Crystal	Space group	Case	Functional	Remark	Result
Zn10S6TeSe3	P1	-	r2SCAN meta-GGA	-	hole mass (harmonic mean over directions) 0.390 m_e
TaSi2	P3212	-	optB88-vdW	-	density of states within about 0.4 eV of the Fermi level 0.298 states/eV per atom
AgCrSeTe (11-20) surface	R3m	4.3 Å thick film	GGA-PBEsol	-	mean distance to the nearest neighbour 2.432 Å; distance between the film's outermost nuclei 3.248 Å; shortest distance between two atoms 2.344 Å
CsCl-type TaMo (110) surface	-	4.5 Å thick film	GGA-PBEsol	-	density of states within about 0.2 eV of the Fermi level 1.323 states/eV per atom
Mo3S5Se	Cm	freestanding sheet, 1L nanosheet	DFT-LDA	doubtful	ionization energy 6.06 eV
BeGeAs2 (11-20) surface	R3m	9.7 Å thick film	optB88-vdW	-	electron affinity 5.06 eV
Ti4S2Te5Se	-	freestanding sheet	DFT-LDA	doubtful	work function 5.00 eV
AuSn2 intermetallic	Pbca	Sn-site Sb (site 1 of 2), 1/16 substitution	r2SCAN meta-GGA	doubtful: it includes the strain energy of another functional's geometry	substitution energy 0.09 eV